Within HSE06 hybrid DFT, Y2O2Se (P-3m1, no. 164) is found to have a highest principal lattice thermal conductivity at 300 K from the Peierls–Boltzmann equation with the HSE06 hybrid functional of 14.75 W/mK. Within HSE06 hybrid DFT, Cu2MgSiSe2S2 (C2, no. 5) is found to have a highest principal lattice thermal conductivity at 300 K from the Peierls–Boltzmann equation with the HSE06 hybrid functional of 4.49 W/mK. Within HSE06 hybrid DFT, MgHg2Te3 (Imm2, no. 44) (temperature: 300) is found to have a highest principal lattice thermal conductivity at 300 K from the Peierls–Boltzmann equation with the HSE06 hybrid functional of 1.36 W/mK, an average isotopically pure lattice thermal conductivity at 300 K (BTE, HSE06) of 1.23 W/mK, a 4-phonon scattering normalised by total scattering for heat-transporting modes at 300 K (phonon Boltzmann equation, HSE06 hybrid DFT) of 27.4 %, a MFP below which phonons contribute 50% of κ_lat at 300 K (HSE06, BTE) of 91.2 nm, a lattice thermal conductivity along the a axis at 300 K from the Boltzmann transport equation with HSE06 of 1.36 W/mK and a κL along b at 300 K (BTE, HSE06) of 1.07 W/mK. ScIn3S6 (R3, no. 146) (temperature: 300) was studied in HSE06 hybrid DFT, where its highest principal lattice thermal conductivity at 300 K from the Peierls–Boltzmann equation with the HSE06 hybrid functional equals 2.87 W/mK, its average isotopically pure lattice thermal conductivity at 300 K (BTE, HSE06) equals 2.58 W/mK, its 4-phonon scattering normalised by total scattering for heat-transporting modes at 300 K (phonon Boltzmann equation, HSE06 hybrid DFT) equals 7.0 %, its MFP below which phonons contribute 50% of κ_lat at 300 K (HSE06, BTE) equals 52.2 nm, its lattice thermal conductivity along the a axis at 300 K from the Boltzmann transport equation with HSE06 equals 2.43 W/mK and its κL along b at 300 K (BTE, HSE06) equals 2.43 W/mK. chalcopyrite ZnSnP2 (I-42d, no. 122) was studied in HSE06 hybrid DFT, where its highest principal lattice thermal conductivity at 300 K from the Peierls–Boltzmann equation with the HSE06 hybrid functional equals 39.02 W/mK. orthorhombic ZnSiN2 was studied in HSE06 hybrid DFT, where its highest principal lattice thermal conductivity at 300 K from the Peierls–Boltzmann equation with the HSE06 hybrid functional equals 61.07 W/mK. Hf3O3N2 (Cmcm) was studied in HSE06 hybrid DFT, where its highest principal lattice thermal conductivity at 300 K from the Peierls–Boltzmann equation with the HSE06 hybrid functional equals 18.45 W/mK. Bi2MgSnO6 (R3) was studied in HSE06 hybrid DFT, where its highest principal lattice thermal conductivity at 300 K from the Peierls–Boltzmann equation with the HSE06 hybrid functional equals 3.81 W/mK. NbCl4 (C2/m) (temperature: 300) was studied in HSE06+D3, where its highest principal lattice thermal conductivity at 300 K from the Peierls–Boltzmann equation with the HSE06 hybrid functional equals 7.13 W/mK, its average isotopically pure lattice thermal conductivity at 300 K (BTE, HSE06) equals 3.00 W/mK, its 4-phonon scattering normalised by total scattering for heat-transporting modes at 300 K (phonon Boltzmann equation, HSE06 hybrid DFT) equals 18.8 %, its MFP below which phonons contribute 50% of κ_lat at 300 K (HSE06, BTE) equals 13.4 nm, its lattice thermal conductivity along the a axis at 300 K from the Boltzmann transport equation with HSE06 equals 0.87 W/mK and its κL along b at 300 K (BTE, HSE06) equals 7.13 W/mK. Within HSE06 hybrid DFT, CuAlSeS (I2_12_12_1, no. 24) is found to have a highest principal lattice thermal conductivity at 300 K from the Peierls–Boltzmann equation with the HSE06 hybrid functional of 5.06 W/mK and a HSE06 gain in phonon thermal conductivity at 300 K on removing isotope scattering of 0.61 %. YZnAsO (P4/nmm, no. 129) was studied in HSE06 hybrid DFT, where its highest principal lattice thermal conductivity at 300 K from the Peierls–Boltzmann equation with the HSE06 hybrid functional equals 6.53 W/mK. Within HSE06+D3, ZrSeS (P3m1, no. 156) (temperature: 300) is found to have a highest principal lattice thermal conductivity at 300 K from the Peierls–Boltzmann equation with the HSE06 hybrid functional of 13.81 W/mK, an average isotopically pure lattice thermal conductivity at 300 K (BTE, HSE06) of 10.91 W/mK, a 4-phonon scattering normalised by total scattering for heat-transporting modes at 300 K (phonon Boltzmann equation, HSE06 hybrid DFT) of 5.7 %, a MFP below which phonons contribute 50% of κ_lat at 300 K (HSE06, BTE) of 58.7 nm, a lattice thermal conductivity along the a axis at 300 K from the Boltzmann transport equation with HSE06 of 13.81 W/mK and a κL along b at 300 K (BTE, HSE06) of 13.81 W/mK. Within HSE06 hybrid DFT, monoclinic ZrO2 (P21/c) is found to have a highest principal lattice thermal conductivity at 300 K from the Peierls–Boltzmann equation with the HSE06 hybrid functional of 11.21 W/mK and a HSE06 gain in phonon thermal conductivity at 300 K on removing isotope scattering of 1.0 %. AlAsO3 (Pnma, no. 62) (temperature: 300) was studied in HSE06 hybrid DFT, where its highest principal lattice thermal conductivity at 300 K from the Peierls–Boltzmann equation with the HSE06 hybrid functional equals 5.36 W/mK, its average isotopically pure lattice thermal conductivity at 300 K (BTE, HSE06) equals 5.00 W/mK, its 4-phonon scattering normalised by total scattering for heat-transporting modes at 300 K (phonon Boltzmann equation, HSE06 hybrid DFT) equals 6.0 %, its MFP below which phonons contribute 50% of κ_lat at 300 K (HSE06, BTE) equals 24.1 nm, its lattice thermal conductivity along the a axis at 300 K from the Boltzmann transport equation with HSE06 equals 5.11 W/mK and its κL along b at 300 K (BTE, HSE06) equals 5.36 W/mK.